{"compound": "BaY2PdO5", "space_group": "P4/mbm", "system": "conduction electrons", "method": "r2SCAN + SOC", "thermoelectric power at 900 K and a carrier density of 1e+18 cm⁻³ [uV/K]": -821, "thermoelectric power at 900 K and a carrier density of 1e+19 cm⁻³ [uV/K]": -623, "thermoelectric power at 900 K and a carrier density of 1e+20 cm⁻³ [uV/K]": -424, "thermoelectric power at 900 K and a carrier density of 1e+21 cm⁻³ [uV/K]": -222}
{"compound": "Mg6GeO8", "space_group": "Fm-3m", "method": "r2SCAN", "thermal expansion contribution to the band gap temperature coefficient at 300 K [meV/K]": -0.21, "thermal-expansion term of the zero-point band-gap renormalisation [meV]": -75, "lattice-expansion term of the band-gap renormalisation at 300 K [meV]": -105}
{"compound": "spinel CuAl5S8", "method": "r2SCAN", "remark": "signs depend on the cell's orientation", "electro-optical coefficient r41 [pm/V]": -0.45}
{"compound": "Sr5Sn2P6", "space_group": "Pbam", "method": "HSE06 + SOC", "undoped a-axis Seebeck coefficient at 600 K [uV/K]": -663, "undoped a-axis Seebeck coefficient at 900 K [uV/K]": -367, "undoped thermopower at 600 K with ∇T along b [uV/K]": -556, "undoped thermopower at 900 K with ∇T along b [uV/K]": -313, "undoped thermopower at 600 K with ∇T along c [uV/K]": -180, "undoped thermopower at 900 K with ∇T along c [uV/K]": -217}
{"compound": "Nb3O7F", "space_group": "Cm", "method": "HSE06", "electronic contribution to the dielectric constant": 4.64, "optical refractive index": 2.15, "optical anisotropy Δn": 0.145, "normal-incidence reflectivity from ε∞": 0.134, "electronic contribution to the polarizability [Å³ per formula unit]": 17.7}
{"compound": "olivine-type Ca2SiSe4", "method": "r2SCAN+rVV10", "rms vibrational amplitude of Se in the a direction at 298 K [Å]": 0.125, "rms displacement of Se along the b axis at 298 K [Å]": 0.123, "r.m.s. amplitude of thermal vibration of Se along the c-axis at T = 298 K [Å]": 0.110}
{"compound": "Zr11VO24", "space_group": "Pmm2", "method": "r2SCAN+U and HSE06", "longitudinal piezoelectric e constant maximised over direction [C/m2]": 1.50, "maximum longitudinal piezoelectric strain constant [pC/N]": 44.3, "maximum shear piezoelectric coefficient d [pC/N]": 113, "magnitude of dh [pC/N]": 1.1, "largest longitudinal open-circuit electric field per unit uniaxial stress [mV m/N]": 81.2, "maximum k_t² [%]": 2.2}
{"compound": "CuInAl4Se8", "space_group": "C2", "method": "r2SCAN", "average on-site force constant of Cu [N/m]": 53, "average on-site force constant of In [N/m]": 141, "average on-site force constant of Al [N/m]": 169, "average on-site force constant of Se [N/m]": 134}